DFT results

With RPBE at r2SCAN's lattice, we obtain for F on O's site in alpha-quartz SiO2 in P3221 (charge -1, C1 symmetry) a F-Si bond distance at the defect site of 1.726 Å. With r2SCAN+rVV10, we obtain for an F atom (bonded to Si of the surface; one of 2 alike) of reacted SF4 (split into F2S (on Si) and 2 × F (on Si)) on Si(100)-(2×1):H with H–Si–Si–H dimers (adsorbate coverage of 0.85 per nm²) (remark: other products may be lower) a bond length between adsorbate F and surface Si of 1.61 Å and a height above the topmost non-hydrogen atom of the adsorbate-free surface of 2.7 Å.